Q: What does r²SCAN give for TaRu₂ intermetallic [Pnma]?
A: The electrons per atom (filled shells, Ta 5d) is 3.7, the band centre from the Fermi level (filled shells, Ta 5d) is -3.11 eV, the electrons per atom (filled shells, Ru 4d) is 7.3 and the band centre from the Fermi level (filled shells, Ru 4d) is -2.70 eV.

Q: What does r2SCAN+rVV10 give for PbAl(OH)2F3 [P-1]?
A: The electrons per atom (filled shells, Pb 6s) is 1.9, the band centre from the valence band top (filled shells, Pb 6s) is -4.59 eV, the electrons per atom (filled shells, Pb 6p) is 0.8, the band centre from the valence band top (filled shells, Pb 6p) is -3.06 eV, the electrons per atom (filled shells, Al 3p) is 0.6 and the band centre from the valence band top (filled shells, Al 3p) is -4.71 eV.

Q: What does r2SCAN+rVV10 give for C12H8Cl5NO [P-1]?
A: The electrons per atom (filled shells, C 2p) is 2.6, the band centre from the valence band top (filled shells, C 2p) is -5.29 eV, the electrons per atom (filled shells, H 1s) is 0.6, the band centre from the valence band top (filled shells, H 1s) is -5.78 eV, the electrons per atom (filled shells, O 2p) is 4.7 and the band centre from the valence band top (filled shells, O 2p) is -4.38 eV.

Q: What does r²SCAN give for IrGaGe2 [Cmcm]?
A: The electrons per atom (filled shells, Ir 5d) is 8.0, the band centre from the Fermi level (filled shells, Ir 5d) is -3.98 eV, the electrons per atom (filled shells, Ga 4s) is 1.3, the band centre from the Fermi level (filled shells, Ga 4s) is -6.53 eV, the electrons per atom (filled shells, Ga 4p) is 1.8 and the band centre from the Fermi level (filled shells, Ga 4p) is -5.25 eV.